Calculated properties

formula; symmetry; system; functional; remark; result; lab value
cubic K2LiAlF6; No. 225; -; HSE06 hybrid DFT; -; theoretical least direct gap 10.22 eV; -
NaZn2AlO4; No. 121; -; r2SCAN meta-GGA; -; energy of formation -2.18 eV per atom; -
BaSi3; No. 194; wavelength: 633, thickness: 10; PBE, for the best-conducting or the mean polarisation; -; energy of the lowest plasmon for the best-conducting or the mean polarisation 11.71 eV; -
Pb5SiO4(PO4)2; No. 11; -; r2SCAN+rVV10; -; "density 7.37 g/cm³; energy above competing phases -16 meV/atom; cohesive energy 5.20 eV/atom"; -
β-trimagnesium diarsenide; -; -; r2SCAN meta-GGA; -; "density-of-states mass of the electrons 0.64 mₑ; electron mass in the lightest direction 0.25 mₑ; electron mass in the heaviest direction 0.36 mₑ; electrons' distance to the next band at their edge 3.76 eV; density-of-states mass of the holes 0.62 mₑ; hole mass in the lightest direction 0.13 mₑ"; -
2H-tungsten telluride; -; -; r2SCAN+rVV10; -; volume 25.7 Å³ per atom; -
CaBi2Te4; No. 166; -; r2SCAN+rVV10; -; net moment 0.00 μB per atom; -
3R-tantalum(IV) sulfide; -; -; optB86b-vdW; -; "density 7.01 g/cm³; energy above competing phases -5 meV/atom; states at Fermi level 0.79 per eV per atom"; TaS2 (hexagonal, P63/mmc): density = 6.86 g/cm³
zirconium(II) iodide (ZrI2); No. 31; -; vdW-DF3-opt2; -; energy of formation -0.93 eV per atom; ZrI2 (phase not stated): formation enthalpy = -62 kcal/mol (298 K)
ZnThN2; No. 166; -; HSE06 hybrid DFT; -; theoretical least direct gap 3.14 eV; -
NbSiP; No. 129; -; phonons alone in r2SCAN, at 300 K; -; mean free path of electrons at 300 K in r2SCAN 8.5 nm; -
Nb4BAs3; No. 187; -; r2SCAN meta-GGA; -; theoretical band gap 0.00 eV; -
PdAg2Au; No. 123; -; r2SCAN meta-GGA; -; energy of formation -0.12 eV per atom; -
K2SrZn2O4; No. 12; -; r2SCAN meta-GGA; -; net moment 0.00 μB per atom; -
InSnO3F; No. 38; -; r2SCAN+rVV10 with independent particles and HSE06's gap, where absorption reaches 1 per μm; 0.59 eV above the gap; photon energy at which absorption reaches 1 per μm 3.41 eV; -
cesium hexaiodoplatinate (Cs2PtI6); No. 107; -; HSE06 with spin-orbit coupling; -; "excess of the least direct gap over the band gap by HSE06 with spin-orbit coupling 0.29 eV; narrowing of HSE06's band gap by spin-orbit coupling 0.25 eV"; -
Ga4P4Se3S13; No. 1; -; r2SCAN+rVV10; -; volume 24.0 Å³ per atom; -
CaPdP; P-6m2; wavelength: 633, thickness: 10; r2SCAN, from the optical spectrum; -; plasma energy of the free electrons 5.35 eV; -
SnBr2; P-3m1; -; HSE06+D3; -; theoretical band gap 2.47 eV; SnBr2 (Pnma): band gap = 3.4 eV
LaPd2Pt2Au; Cmmm; element: La; PET-MAD, harmonic (on a structure that the potential relaxed and DFT didn't); -; "lowest optical phonon at Γ (negative if imaginary) by a learned potential 35 cm⁻¹; highest phonon at Γ without the LO shift by a learned potential 238 cm⁻¹; lowest phonon among the waves that double the cell (negative if imaginary) by a learned potential 11 cm⁻¹; most imaginary phonon (negative, or 0 if there is none) by a learned potential 0 cm⁻¹; top of the phonon spectrum by a learned potential 248 cm⁻¹; mean phonon frequency by a learned potential 106 cm⁻¹"; -
calcium iodate (Ca(IO3)2); No. 4; -; r2SCAN meta-GGA; -; energy above competing phases 17 meV/atom; -
Bi2Pt3Se6; No. 156; -; r2SCAN meta-GGA; -; net moment 0.00 μB per atom; -
Ca5Rh6Sb6; No. 229; -; PBEsol, at 300 K with vibrations; -; volume at 300 K with vibrations by PBEsol 21.19 Å³ per atom; -
LiZnIn; No. 187; wavelength: 300, thickness: 10; PBEsol, for the best-conducting or the mean polarisation; -; energy of the lowest plasmon for the best-conducting or the mean polarisation 11.15 eV; -